Calculated properties

Crystal	Symmetry	Case	Method	Remark	Result
MnP-type NiSi	Pnma	-2% biaxial strain in the (001) plane	PET-OMAD-S (machine-learned potential)	-	energy relative to the unstrained cell 8.497 meV/atom; mean in-plane stress, positive in tension -5.807 GPa
In5GaP6	P3m1, #156	+0.75% [0001] uniaxial strain	PET-OMat-S+D3(BJ) (machine-learned potential)	-	energy relative to the unstrained cell 0.491 meV/atom; uniaxial stress, positive in tension 0.848 GPa
FeCoB	Ima2, #46	-3% biaxial (001) strain at constant perpendicular cell length	DFT (PBE)	doubtful	energy relative to the unstrained cell 32.85 meV/atom
hexagonal WSi2	P6222, #180	+1% biaxial strain parallel to (11-20)	PET-MAD-S 1.6 (machine-learned potential)	-	energy relative to the unstrained cell 3.565 meV/atom; mean in-plane stress, positive in tension 4.400 GPa
stannite-type Cu2ZnSnSe4	-	+4.5% biaxial strain parallel to (001)	MACE-MPA-0 (machine-learned potential)	-	energy relative to the unstrained cell 16.54 meV/atom; mean in-plane stress, positive in tension 2.360 GPa
SnSi2O6	C2, #5	-0.5% [100] uniaxial strain	DFT (PBE)	-	energy relative to the unstrained cell 0.095 meV/atom; uniaxial stress, positive in tension -0.216 GPa
orthorhombic MgGeN2	-	+3% biaxial (100) strain at constant perpendicular cell length	DFT-LDA	-	energy relative to the unstrained cell 23.15 meV/atom; mean in-plane stress, positive in tension 10.27 GPa
BP	P63/mmc, #194	under uniaxial strain of +1% in the [1-100] direction, other dimensions fixed	vdW-DF-cx	-	energy relative to the unstrained cell 1.996 meV/atom; uniaxial stress, positive in tension 4.030 GPa
HfTiSe2Te2	P3m1	-0.5% biaxial strain in the (0001) plane	r2SCAN+D3(BJ)	-	energy relative to the unstrained cell 0.646 meV/atom; mean in-plane stress, positive in tension -0.571 GPa
ordered W0.5Mo0.5N	Cc, #9	+1.5% biaxial strain parallel to (010)	MACE-MPA-0 (machine-learned potential)	doubtful	energy relative to the unstrained cell 11.46 meV/atom; mean in-plane stress, positive in tension 12.07 GPa
ZrGeTe	P4/nmm, #129	-2.4% [001] uniaxial strain	PET-OMat-S+D3(BJ) (machine-learned potential)	-	energy relative to the unstrained cell 5.802 meV/atom; uniaxial stress, positive in tension -3.713 GPa
ScGaO3	R32, #155	-1.2% biaxial strain parallel to (0001)	DFT (PBE)	-	energy relative to the unstrained cell 3.692 meV/atom; mean in-plane stress, positive in tension -4.508 GPa
GeSi2O6	C2, #5	+0.5% biaxial strain parallel to (001)	rigid-ion Morse (force field)	-	energy relative to the unstrained cell 0.159 meV/atom; mean in-plane stress, positive in tension 0.366 GPa
ScSbSe2Te	-	atomically thin sheet, biaxially strained in plane by +1%	rSCAN	-	energy relative to the unstrained cell 1.704 meV/atom; mean in-plane stress, positive in tension 0.983 N/m
GePbCSn	P-4m2, #115	-1.6% biaxial strain parallel to (001)	PET-OMAD-S (machine-learned potential)	-	energy relative to the unstrained cell 3.172 meV/atom; mean in-plane stress, positive in tension -1.409 GPa
MnPt3O8	C2/m, #12	+1.5% biaxial strain parallel to (001)	MACE-MPA-0 (machine-learned potential)	-	energy relative to the unstrained cell 2.709 meV/atom; mean in-plane stress, positive in tension 2.291 GPa